First-principles data

[CCSD(T)//ωB97X-D3(BJ)] gas-phase dissociative electron attachment e⁻ + Pt(CO)2(CNMe) → Pt(CO)2⁻ + CNMe, CNMe: methyl isocyanide (remark: not checked against measurements): thermodynamic threshold energy at 0 K = 0.21 eV
[DFT-r2SCAN] amorphous In-Zn oxide (In:Zn = 5:1), In atom (bonded to 6 O; 3.15 Å from the defect) at interstitial H (charge -1; as H on metal; nearest metals In at 1.8 Å, Zn at 1.9 Å, In at 2.8 Å, Zn at 2.9 Å and In at 2.9 Å) (remark: such values missed their lab check, which had only other elements; a learned potential made the glass; usually not the lowest form at this charge): ¹¹⁵In NMR quadrupolar coupling parameter C_Q = -350 MHz, quadrupolar asymmetry parameter η_Q = 0.80